Simulation summary

AlH(dmap) adsorbed on Al-terminated Ni2Al3(10-11), dmap: 1-dimethylamino-2-propoxide by rev-vdW-DF2 -> r(C–O) within the adsorbate 1.44 Å, r(Al–N) within the adsorbate 2.09 Å, r(C–N) within the adsorbate 1.48 Å, r(Al–H) within the adsorbate 1.72 Å